DFT results

Calculations on Al (Fm-3m) with r2SCAN meta-GGA yield an elastic stiffness coefficient c44 of 48.72 GPa. As measured, it has a C44 of 28.5 GPa (cubic, single crystal, 298 K).
With DFT (PBEsol), we obtain for Pb2ZrSnO6 (No. 99) a calculated band-gap energy of 2.3 eV.
With BLYP, we obtain for Li3Ag (No. 225) (ε_biax = +2.4% in the (001) plane) an average volume per atom of 17 Å^3/atom.
Calculations on Cd2PbSnS4 (No. 65) (using the Hg2PbSnS4 cell parameters) with DFT (PBE) yield an average DOS within approximately ±0.2 eV of the Fermi level of 0.168 states/eV per atom.